First-principles data

Si dangling bond with mixed back-bonding (two O, one Si) near SiO2-covered Si(111), 1.4 Å into the amorphous SiO2 from interface 1, total charge 0, reaction: Si• + H2O → Si-OH + H
functional: r2SCAN + transition-state theory with a kT/h prefactor
remark: one path at one site in one model; the bonds that change differ from those named; the released atom ends up bonded, not free; an end point may not be fully relaxed; only one step of a longer route, starting from an intermediate; not checked against measurements
decadic logarithm of the ZPVE-corrected rate constant of the reverse reaction in s⁻¹ at 125 °C: 5.9
decadic logarithm of the ZPVE-corrected rate constant of the reverse reaction in s⁻¹ at 400 °C: 9.0

a Si dangling bond (backed by three O) near the interface of nitrided SiO2 on Si0.75Ge0.25(110) strained to Si, 6.1 Å into the amorphous SiO2 from interface 1, total charge 0, reaction: Si• + H2O → Si-OH + H
functional: HSE06 + transition-state theory with a kT/h prefactor
remark: one path at one site in one model; the bonds that change differ from those named; only one step of a longer route, starting from an intermediate; the products have a lower arrangement; not checked against measurements
decadic logarithm of the ZPVE-corrected rate constant of the reverse reaction in s⁻¹ at 125 °C: 1.5
decadic logarithm of the ZPVE-corrected rate constant of the reverse reaction in s⁻¹ at 400 °C: 6.4

Ga dangling bond backed by two As atoms and one O atom near the Al2O3 interface with the cation-terminated (001) face of In0.5Ga0.5As, 0.5 Å into the In0.5Ga0.5As from interface 1, the upper cation-terminated (001) face of In0.5Ga0.5As against Al2O3, total charge 0, reaction: among the atoms of Ga• + NH3, a step that breaks N-H and forms Ga-H and Al-O
functional: HISS + transition-state theory with a kT/h prefactor
remark: one path at one site in one model; a more direct path may be much lower; an end point may not be fully relaxed; the path dips below its end; the products have a lower arrangement; not checked against measurements
decadic logarithm of the ZPVE-corrected rate constant of the reverse reaction in s⁻¹ at 125 °C: 9.4
decadic logarithm of the ZPVE-corrected rate constant of the reverse reaction in s⁻¹ at 400 °C: 11.0